Computed values

Crystal	System	Method	Remark	Result
the reaction iPr-dad* → CH3CH(CH3)NCHCNCH(CH3)CH3* + H* on Co/Si-terminated CoSi(100)	iPr-dad: 1,4-diisopropyl-1,4-diazabutadiene	harmonic transition-state theory on r2SCAN+rVV10//rev-vdW-DF2	the same calculation in rev-vdW-DF2 missed its lab check on barriers; the slab's lower magnetic state isn't used	log10 k_b (s⁻¹ per site, unit coverages) at 300 °C 6.5; common logarithm of the reaction probability per molecule striking the surface from the gas at 300 °C 0.0
InGaZnO4 (amorphous, low density, 4.75 g/cm³)	O atom (neighbours Ga at 1.82 Å (which has 4 O), Ga at 1.83 Å (4 O); 3.11 Å from the defect) at an O vacancy (charge 0; the missing O was bonded to 2 In, 1 Ga and 1 Zn; nearest metals Ga at 2.0 Å, Zn at 2.5 Å, In at 2.6 Å, In at 2.9 Å and Zn at 3.3 Å)	r2SCAN ΔSCF	not checked against measurements; a learned potential made the glass	ΔBE(O 1s) relative to the O mean in the defect-free film -0.45 eV
clean (0001) surface of ruthenium	reaction HfCp(OMe)3 → C8H13HfO3* + H* (by C-H scission; HfCp(OMe)3 = (cyclopentadienyl)trimethoxohafnium) at a full inhibitor layer of (dimethylamino)trimethylsilane (bound by SiMe3(NMe2) → SiC5H14N* + ½ H2; 1.9 per nm²), supercell area 1.57 nm², p_gas = 10 Pa	transition-state theory on rev-vdW-DF2//r2SCAN+rVV10	not checked against measurements; the inhibitors move aside, over an unknown barrier; with estimated vibrations	activation energy of the reaction from the adsorbed state, from the local Arrhenius slope at 250 °C 0.79 eV; log10[k(250 °C)/s⁻¹] for the adsorbed precursor state reacting 0.7; decadic logarithm of the reverse reaction rate constant, k in s⁻¹, at 250 °C 5.3; log10 of the probability of reaction per gas-surface collision at 250 °C -16.7
Ti_4 on clean α-Al2O3(0001)	lowest-energy geometry found, no chemical reaction with the support	rev-vdW-DF2	the same calculation in r2SCAN+rVV10 missed its lab check; the flat form isn't level	average adatom–adatom binding energy per atom of the cluster, isolated-adatom reference (positive = attractive) 0.82 eV; detachment energy of one atom to an isolated adatom 1.16 eV; excess energy per atom relative to the bulk metal 1.07 eV; per-atom atomisation energy of the adsorbed cluster into gas-phase atoms, leaving the clean slab 4.31 eV; dissociation energy into adsorbed 2-atom and 2-atom clusters 1.43 eV